transition-state theory on rev-vdW-DF2//r2SCAN+rVV10 predicts that the reaction Mo(C6H6)2 → Mo(C6H6)* + C6H6* on clean c-TaN(100), distorted (1.54 nm² cell, gas at 10 Pa) (remark: this method missed its lab check on sticking probabilities; a lower, reacted state exists; a structure isn't fully relaxed; from a constrained structure, not a true saddle; its electronic state is in doubt; the ideal slab's distortion is peculiar to this cell; with estimated vibrations) has a kB T² d ln k/dT for the reaction from the adsorbed state at 250 °C of 0.05 eV, a log10 of the rate constant from the adsorbed state in s⁻¹ at 250 °C of 11.4 and a log10 of the probability of reaction per gas-surface collision at 250 °C of 0.0.
transition-state theory on rev-vdW-DF2//r2SCAN+rVV10 predicts that the reaction O-H* + Ru(EtCp)(NC4H4) → O-Ru(EtCp)* + pyrrole (Ru(EtCp)(NC4H4) = (ethylcyclopentadienyl)(pyrrolyl)ruthenium) at a full inhibitor layer of (dimethylamino)trimethylsilane (bound by SiMe3(NMe2) + H* → SiC3H9* + C2H7N; 2.8 per nm²), less one molecule per cell, on amorphous SiO₂ film surface with an areal OH density of 4.1/nm² (1.45 nm² cell, gas at 10 Pa) (remark: not checked against measurements; from a constrained structure, not a true saddle; one patch of a glass that a learned potential made; the slab has a lower form; the top may be a constrained point on the way into the layer; with estimated vibrations) has a kB T² d ln k/dT for the reaction from the adsorbed state at 250 °C of 1.09 eV, a log10 of the rate constant from the adsorbed state in s⁻¹ at 250 °C of 1.3, a log10 of the reverse rate constant in s⁻¹ at 250 °C of 7.4 and a log10 of the probability of reaction per gas-surface collision at 250 °C of -11.7.
transition-state theory on rev-vdW-DF2//r2SCAN+rVV10 gives the reaction MoCl5 → MoCl4* + Cl* at a full inhibitor layer of butanoic acid (bound by nPrCOOH → C4H7O2* + ½ H2; 5.6 per nm²) on clean (100) surface of TiN (1.78 nm² cell, gas at 10 Pa) (remark: not checked against measurements; an unconfirmed saddle; each molecule is taken to wait as the bound ion; the adsorbed precursor is ionized, so this holds only at about one per cell; with estimated vibrations) a kB T² d ln k/dT for the reaction from the adsorbed state at 400 °C of 2.36 eV, a log10 of the rate constant from the adsorbed state in s⁻¹ at 400 °C of -6.9 and a log10(r_fwd / s⁻¹) per site at 400 °C, reverse reaction neglected of -10.8.
transition-state theory on ωB97M-V//r2SCAN+rVV10 gives the reaction Hf(NMe2)4 → HfC8H24N4(H)* (in which the surface's O-H bond parts, with what it took from the surface in brackets; Hf(NMe2)4 = tetrakis(dimethylamido)hafnium) at a full inhibitor layer of isopropanol (bound by iPrOH + OH* → C3H7O* + H2O; 5.0 per nm²), less one molecule per cell, on amorphous HfO₂ film surface with an areal OH density of 6.7/nm² (1.19 nm² cell, gas at 10 Pa) (remark: not checked against measurements; one patch of a glass that a learned potential made; with estimated vibrations) a kB T² d ln k/dT for the reaction from the adsorbed state at 250 °C of 1.03 eV, a log10 of the rate constant from the adsorbed state in s⁻¹ at 250 °C of 0.0 and a log10(r_fwd / s⁻¹) per site at 250 °C, reverse reaction neglected of -10.2.
transition-state theory on r2SCAN+rVV10 gives the reaction N-H* + Hf(NMe2)4 → N-Hf(NMe2)3* + HNMe2 (Hf(NMe2)4 = tetrakis(dimethylamido)hafnium) at a full inhibitor layer of benzoic acid (bound by PhCOOH + NH2* → C7H5O2* + NH3; 4.3 per nm²), less one molecule per cell, on amorphous Si3N4 with 4.3 NH2 and 4.3 NH per nm² (1.16 nm² cell, gas at 10 Pa) (remark: not checked against measurements; a higher saddle may lie on the way; its edge-sharing tetrahedra may be unusually reactive; one patch of a glass that a learned potential made; the slab has a lower form; with estimated vibrations) a kB T² d ln k/dT for the reaction from the adsorbed state at 250 °C of 3.54 eV, a log10(A / s⁻¹) for the reaction from the adsorbed state at 250 °C of 8.6, a log10 of the rate constant from the adsorbed state in s⁻¹ at 250 °C of -25.6, a log10 of the reverse rate constant in s⁻¹ at 250 °C of 7.9 and a log10 of the probability of reaction per gas-surface collision at 250 °C of -38.8.
transition-state theory on rev-vdW-DF2//r2SCAN+rVV10 gives the reaction TiI4 → TiI3* + I* at a full inhibitor layer of aniline (bound by aniline → C6H6N* + ½ H2; 5.4 per nm²), less one molecule per cell, on clean Cu(111) (1.48 nm² cell, gas at 10 Pa) (remark: not checked against measurements; with estimated vibrations) a kB T² d ln k/dT for the reaction from the adsorbed state at 400 °C of 0.94 eV, a log10 of the rate constant from the adsorbed state in s⁻¹ at 400 °C of 6.1, a log10 of the reverse rate constant in s⁻¹ at 400 °C of 6.5 and a log10(r_fwd / s⁻¹) per site at 400 °C, reverse reaction neglected of -5.1.
transition-state theory on rev-vdW-DF2//r2SCAN+rVV10 predicts that the reaction Ru(tmm)(CO)3 → Ru(tmm)(CO)2* + CO* (Ru(tmm)(CO)3 = tricarbonyl(trimethylenemethane)ruthenium) at a full inhibitor layer of diethyl sulfide (bound by Et2S → C2H5S* + C2H5*; 2.5 per nm²) on bare Ru(0001) (1.57 nm² cell, gas at 10 Pa) (remark: not checked against measurements; from a constrained structure, not a true saddle; the inhibitors move aside, over an unknown barrier; the top may be a constrained point on the way into the layer; with estimated vibrations) has a kB T² d ln k/dT for the reaction from the adsorbed state at 250 °C of 1.23 eV, a log10 of the rate constant from the adsorbed state in s⁻¹ at 250 °C of 1.0, a log10 of the reverse rate constant in s⁻¹ at 250 °C of -8.1 and a log10 of the probability of reaction per gas-surface collision at 250 °C of -12.0.
transition-state theory on rev-vdW-DF2//r2SCAN+rVV10 predicts that the reaction Hf(NMe2)4 → C8H23HfN4* + H* (by C-H scission; Hf(NMe2)4 = tetrakis(dimethylamido)hafnium) at a full inhibitor layer of phenol (bound by phenol → C6H5O* + ½ H2; 2.7 per nm²), less one molecule per cell, on bare W(110) (1.48 nm² cell, gas at 10 Pa) (remark: not checked against measurements; an unconfirmed saddle; its electronic state is in doubt; with estimated vibrations) has a kB T² d ln k/dT for the reaction from the adsorbed state at 250 °C of 0.45 eV, a log10 of the rate constant from the adsorbed state in s⁻¹ at 250 °C of 4.2, a log10 of the reverse rate constant in s⁻¹ at 250 °C of 3.3 and a log10 of the probability of reaction per gas-surface collision at 250 °C of -7.6.
transition-state theory on rev-vdW-DF2//r2SCAN+rVV10 gives the reaction Ru(EtCp)* + H2 → RuH* + EtCpH on Si(100)-(2×1), with one H on each dimer atom, carrying the product of Si-H* + Ru(EtCp)(dmpd) → Si-Ru(EtCp)* + Hdmpd (1.18 nm² cell, gas at 10 Pa) (remark: not checked against measurements; the reference surface relaxed to a lower form; the saddle may be that of another motion) a kB T² d ln k/dT for the reaction from the adsorbed state at 250 °C of 0.44 eV, a log10 of the rate constant from the adsorbed state in s⁻¹ at 250 °C of 6.8 and a log10(r_fwd / s⁻¹) per site at 250 °C, reverse reaction neglected of 2.0.
transition-state theory on r2SCAN+rVV10 gives the reaction Ru(tmm)(CO)3 → C7H5O3Ru* + H* (by C-H scission, on the surface's metal atoms; Ru(tmm)(CO)3 = tricarbonyl(trimethylenemethane)ruthenium) on (110)-oriented Mo with a (2×1) superstructure of O in threefold hollows (one O per two surface Mo atoms) (1.12 nm² cell, gas at 10 Pa) (remark: this method missed its lab check on sticking probabilities; a lower, reacted state exists; the saddle may be that of another motion) a kB T² d ln k/dT for the reaction from the adsorbed state at 250 °C of 1.06 eV, a log10(A / s⁻¹) for the reaction from the adsorbed state at 250 °C of 14.2, a log10 of the rate constant from the adsorbed state in s⁻¹ at 250 °C of 4.0, a log10 of the reverse rate constant in s⁻¹ at 250 °C of 1.9 and a log10 of the probability of reaction per gas-surface collision at 250 °C of -5.7.